freestanding (001)-oriented monoclinic ZrO2 (P21/c) thin film with a thickness of 6 cation layers, 1 Sn_Zr in a bare 2×1 cell of 54 Å², dopants in the first cation layer by r2SCAN+rVV10 (remark: this method missed its lab check) -> segregation energy from the film's middle (negative if favorable) -0.137 eV per Sn
Ni atom dissolved interstitially in amorphous GeSe, in the -1 charge state, mean over the most stable site of each cell by r2SCAN meta-GGA (remark: this method missed its lab check; a learned potential made the glass) -> separation of the nickel atom from its closest neighbor 2.29 Å
an extra Y atom in amorphous W36Si14N50, relaxed from the largest voids, mean over sites by r2SCAN meta-GGA (remark: this method missed its lab check; a learned potential made the glass; some hops don't start from their lowest state; single hops understate the barrier to diffusion) -> minimum single-hop barrier 1.83 eV
near-interface Ge vacancy in SiO2/Si0.5Ge0.5(001) (Si0.5Ge0.5 pseudomorphic to Si), depth 2.0 Å into Si0.5Ge0.5 measured from interface 2, site with 1 Ge and 3 Si bonding partners, Fermi energy at the Si0.5Ge0.5 VBM, μ_Ge referenced to Ge by HSE06 hybrid DFT (remark: one site in one model; the defect moves or rebonds away from this site; not converged with the cell's size; not checked against measurements) -> defect formation energy E_f for q = +2 3.78 eV, defect formation energy E_f for q = +1 3.18 eV
Si diffusion along the coincidence interface of Rh(111) with N-terminated WC-type TaN(0001), 16:13 lattice match, 13.9° rotation, strains of 1.5% and 1.5% in TaN by RPBE (remark: the same calculation in r2SCAN missed its lab check; an idealized interface) -> ΔE for moving the solute from its most stable bulk Rh site to the segregation site (negative = downhill) -0.30 eV
clean (0001) surface of ruthenium, band of the umbrella of CH3 bonded to Ga (2 modes per cell) at the reacting site after the step GaMe3 → GaMe2* + Me*, 1.0 nm² per periodic cell by r2SCAN+rVV10 (remark: such values missed their lab check in r2SCAN+rVV10; the product may have lower forms) -> position of the band's lowest-lying mode in the harmonic approximation 1162 cm^-1, harmonic wavenumber of the highest mode in the band 1172 cm^-1
AlN, Tc replacing Al, total magnetic moment 0 μB for q = 0 and 1 μB for q = -1, metastable configuration at q = -1 by DD-r2SCAN (remark: a lower electronic state was found; such values missed their lab check) -> luminescence band width at 0 K for capture of an electron by the defect with charge 0 0.60 eV, spectral width of the emission at T = 0 K (h⁺ capture, initial q = -1) 0.61 eV
post-reactive complex in the gas-phase reaction of Ni(CH2CHCH2)2 with PH3 to give Ni(CH2CHCH2)(PH2) and CH3CHCH2, spin multiplicity 1 by ωB97X-D3(BJ) -> entropy relative to the separated reactants at 298 K and 1 bar -138.7 J/(mol K), carbon–phosphorus interatomic distance (shorter additional reactant–reactant bond) 2.82 Å, Mayer bond order of the shorter additional C-P bond between the two reactants 0.20, C–P bond length for the longer additional bond between the two reactants 2.83 Å, C-P Mayer bond index for the longer of the additional bonds between the reactant fragments 0.13, Hirshfeld group charge Q of the atoms originating from the first reactant 0.13 e